PBE0-D3(BJ)//ωB97X-D3(BJ) predicts that the reactant complex of the gas-phase ligand exchange PtH2(CH3)Cp + AlH3 → PtH3Cp + AlH2(CH3) (spin singlet) (remark: not checked against measurements) has an enthalpy at 298 K relative to the separated reactants of -58.3 kJ/mol. PBE0-D3(BJ)//ωB97X-D3(BJ) predicts that the reactant complex of the gas-phase abstraction Ru(chd)(CO)3 + F → Ru(cyclo[CH2CHCHCHCHCH])(CO)3 + HF (doublet; chd: 1,3-cyclohexadiene) (remark: not checked against measurements) has an enthalpy at 298 K relative to the separated reactants of -211.4 kJ/mol. PBE0-D3(BJ)//ωB97X-D3(BJ) gives the reactant complex of the gas-phase ligand exchange Sn(CH3)2Cl2 + Al(CH3)3 → Sn(CH3)3Cl + Al(CH3)2Cl (singlet) (remark: not checked against measurements) an enthalpy at 298 K relative to the separated reactants of -44.8 kJ/mol. PW6B95-D3(BJ)//ωB97X-D3(BJ) predicts that the gas-phase TaCl5 + GeH3 abstraction product complex before separation into TaCl4 and GeH3Cl (total electron spin 1/2) (remark: not checked against measurements; strong spin-orbit coupling is left out) has an enthalpy at 298 K relative to the separated reactants of -84.8 kJ/mol. PBE0-D3(BJ)//ωB97X-D3(BJ) gives an intermediate of the gas-phase protolysis IrF5I + HI → IrF4I2 + HF (quartet, whose only reacting bonds are the old Ir-F and the new H-F) (remark: not checked against measurements; strong spin-orbit coupling is left out) an enthalpy at 298 K relative to the separated reactants of -86.9 kJ/mol. ωB97M-V//ωB97X-D3(BJ) predicts that the product complex of the gas-phase protolysis Rh(acac)(cod) + HN(CH3)2 → Rh(N(CH3)2)(cod) + Hacac (singlet; Hacac: acetylacetone (enol), acac: acetylacetonate, cod: 1,5-cyclooctadiene) (remark: not checked against measurements) has an enthalpy at 298 K relative to the separated reactants of 94.8 kJ/mol. PBE0-D3(BJ)//ωB97X-D3(BJ) gives an intermediate of the gas-phase ligand exchange Sc(N(CH3)2)3 + AlCl3 → Sc(N(CH3)2)2Cl + Al(N(CH3)2)Cl2 (in the singlet state, with the new bonds and those yet to be cleaved) (remark: not checked against measurements) an enthalpy at 298 K relative to the separated reactants of -272.2 kJ/mol. ωB97M-V//ωB97X-D3(BJ) gives the reactant complex of the gas-phase ligand exchange Ta((CH3)3CN)(N(CH3)2)3 + Al(CH3)2Cl → Ta((CH3)3CN)(N(CH3)2)2Cl + Al(N(CH3)2)(CH3)2 (spin singlet) (remark: not checked against measurements) an enthalpy at 298 K relative to the separated reactants of -153.0 kJ/mol. PW6B95-D3(BJ)//ωB97X-D3(BJ) predicts that the reactant complex of the gas-phase protolysis SiCl(OH)3 + H2O → Si(OH)4 + HCl (singlet) (remark: not checked against measurements) has an enthalpy at 298 K relative to the separated reactants of -26.1 kJ/mol. PW6B95-D3(BJ)//ωB97X-D3(BJ) gives the prereaction complex for gas-phase formation of Mo(HCOO)Br3 and HBr from MoBr4 and HCOOH by protonolysis (on the triplet surface) (remark: not checked against measurements) an enthalpy at 298 K relative to the separated reactants of -53.9 kJ/mol. ωB97M-V//ωB97X-D3(BJ) gives the entrance-channel complex of the gas-phase oxygen transfer IrCl3 + N2O → IrOCl3 + N2 (on the triplet surface) (remark: not checked against measurements; strong spin-orbit coupling is left out) an enthalpy at 298 K relative to the separated reactants of -45.6 kJ/mol. ωB97M-V//ωB97X-D3(BJ) gives the reactant complex of the gas-phase protolysis MoO2(acac)2 + H2O2 → MoO2(acac)(OOH) + Hacac (singlet; Hacac: acetylacetone (enol), acac: acetylacetonate) (remark: not checked against measurements) an enthalpy at 298 K relative to the separated reactants of -41.9 kJ/mol. r2SCAN-D4//ωB97X-D3(BJ) predicts that the reactant complex of the gas-phase abstraction Ti(CH3CH(CH3)O)4 + OH → Ti(CH3CH(CH3)O)3(CH3C(CH3)O) + H2O (total electron spin 1/2) (remark: not checked against measurements) has an enthalpy at 298 K relative to the separated reactants of -32.5 kJ/mol. ωB97M-V//ωB97X-D3(BJ) predicts that the prereaction complex for gas-phase formation of Si(OH)4 and HF from SiF(OH)3 and H2O by protonolysis (spin singlet) (remark: not checked against measurements) has an enthalpy at 298 K relative to the separated reactants of -30.1 kJ/mol. PW6B95-D3(BJ)//ωB97X-D3(BJ) gives an intermediate of the gas-phase ligand exchange Mo(CH2CHCH2)Cp(CO)2 + BCl3 → MoCpCl(CO)2 + BCl2CH2CHCH2 (in the singlet state, with the new bonds and those yet to be cleaved) (remark: not checked against measurements) an enthalpy at 298 K relative to the separated reactants of -29.5 kJ/mol. r2SCAN-D4//ωB97X-D3(BJ) gives the precursor complex in the gas-phase ligand metathesis of WH3Cl2 with BH3 giving WH4Cl and BH2Cl (total electron spin 1/2) (remark: not checked against measurements; a structure keeps a stray imaginary mode; strong spin-orbit coupling is left out) an enthalpy at 298 K relative to the separated reactants of -161.9 kJ/mol.